Co₃Ni intermetallic (space group Cmmm)
functional: r²SCAN
net magnetization: 1.56 Bohr magnetons per atom

Rb2KTaSe4 (space group I-42m)
functional: r2SCAN+rVV10
energy above the ground-state hull: 37 meV/atom
cohesive energy: 4.02 eV per atom
density ρ: 4.36 g/cm^3
spin-orbit-corrected formation energy per atom: -1.299 eV per atom

Sr₃SnBr₈ (strontium tin bromide) (space group C222)
functional: r2SCAN+rVV10 shifted to the HSE06 gap
n(0): 1.82
ε_inf: 3.30
refractive index at a wavelength of 589 nm: 1.87
Δn(λ → ∞): 0.031
double refraction for 589 nm light: 0.035
Abbe number: 20

LaRhPtIn₂ intermetallic (space group P4/nmm)
functional: r²SCAN
calculated fundamental gap including spin–orbit effects: 0.00 eV

YMg₂GaGe₂ (yttrium magnesium gallium germanide) (space group Pmc2₁)
functional: r²SCAN
imaginary dielectric function ε2 (interband only) at 0.5 eV: 85
imaginary dielectric function ε2 (interband only) at 0.75 eV: 42
imaginary dielectric function ε2 (interband only) at 1 eV: 30
imaginary dielectric function ε2 (interband only) at 1.25 eV: 30
imaginary dielectric function ε2 (interband only) at 1.5 eV: 27
imaginary dielectric function ε2 (interband only) at 2 eV: 25

Sr₂LaPuO₆ (strontium lanthanum plutonium oxide) (space group P2₁/c)
functional: r²SCAN
volume per atom: 16.2 Å³/atom

CuC₁₀N₂H₈I₂Cl₂ (space group P1̄)
functional: r2SCAN+rVV10
mean atoms-in-molecules (AIM) charge on N: -1.31 e
mean atoms-in-molecules (AIM) charge on H: 0.11 e
mean atoms-in-molecules (AIM) charge on Cu: 1.05 e
mean atoms-in-molecules (AIM) charge on C: 0.16 e
mean atoms-in-molecules (AIM) charge on I: 0.18 e
mean atoms-in-molecules (AIM) charge on Cl: -0.64 e

Ca₂FeAuN (calcium iron gold nitride) (space group P4/mmm)
functional: r²SCAN
resistivity × MFP, worst axis: 17.9 ×10⁻¹⁶ Ω m²

VS₂Cl₂ (space group C2/m)
functional: r2SCAN+rVV10
energy above the ground-state hull: 39 meV/atom
cohesive energy: 3.83 eV per atom
density ρ: 3.00 g/cm^3

CrPd₄Au₃ intermetallic (space group Pmma)
functional: r²SCAN
size of the spin moment per chromium atom with spin-orbit interaction included: 3.54 Bohr magnetons

CaCoTa₂N₄ (calcium cobalt tantalum nitride) (space group Cmcm)
functional: r²SCAN
Co 3d electron count per atom (filled states): 7.5
barycentre of the filled part of the Co 3d band referenced to the Fermi energy: -3.18 eV
Ta 5d electron count per atom (filled states): 3.0
barycentre of the filled part of the Ta 5d band referenced to the Fermi energy: -4.91 eV
N 2p electron count per atom (filled states): 4.3
barycentre of the filled part of the N 2p band referenced to the Fermi energy: -5.06 eV

La₂RhSn₂ intermetallic (space group C2/m)
functional: r²SCAN
avg. Bader vol. (La): 24.7 Å^3
avg. Bader vol. (Rh): 25.9 Å^3
avg. Bader vol. (Sn): 33.2 Å^3

FeCuZn₄ intermetallic (space group C2/m)
functional: r²SCAN
resistivity × MFP, worst axis: 15.4 ×10⁻¹⁶ Ω m²

Fe₈La₂₁C₁₂Sb₇ (space group Fm3̄m)
functional: r²SCAN
Fe–C nearest-neighbor distance: 1.91 angstrom
La–C nearest-neighbor distance: 2.57 angstrom
La–Sb nearest-neighbor distance: 3.29 angstrom
La–La nearest-neighbor distance: 3.64 angstrom
Sb–Sb nearest-neighbor distance: 3.76 angstrom

RhAuZn6 (space group Fmmm)
functional: r²SCAN
formation energy from the elements: -0.20 eV per atom

Nb₄VO₁₂ (niobium vanadium oxide) (space group P1)
functional: HSE
calculated Eg: 3.06 eV